Computed values

crystal	case	method	remark	result
ferroelectric orthorhombic HfO₂	substitutional C impurity at the O site, 3-fold Hf-coordinated O site, mean distance 2.10 Å, total magnetic moment 1 μB for q = +1 and 0 μB for q = 0, metastable configuration for q = +1	DD-r2SCAN	from an extrapolated curve; such barriers missed their lab check, and real ones can be far lower	classical hole-capture energy barrier from the crossing of the configuration-coordinate curves, initial charge 0 1.21 eV
clean InAs(110)	surface As atom (bonded to H and 3 In; 0.4 Å below the adsorbate-free surface's top heavy atom) beside the adsorbed product of the step NH3 → NH2* + H* (NH3 dissociates at a bond to H), adsorbed at a surface density of 0.64 × 10¹⁴ per cm²	PBEsol ΔSCF on r2SCAN+rVV10 geometries	its lab check passed, but had no case like this; its calibration, in a metal, may not carry over; the product may have lower forms	As 3d5/2 BE (vs. E_vac of the adsorbate-free surface, one-point calibration to experiment) 45.96 eV